* unsupported (001) nanosheet comprising 6 cationic layers of m-HfO2 (P21/c), dopants in the second cation layer: 2 Nd for Hf and 1 O vacancy in a bare 2×1 cell of 53 Å²: r2SCAN+rVV10 (remark: not checked against measurements) average effective coordination number of Nd 6.1, average nearest-neighbor bond length of Nd 2.387 angstrom, ⟨q_Bader⟩ of Nd 2.13 e, Nd–Nd nearest-neighbour separation 3.65 angstrom, d_min(Nd–V_O) 1.72 angstrom, mean change of the bond vectors well away from the dopants 0.03 angstrom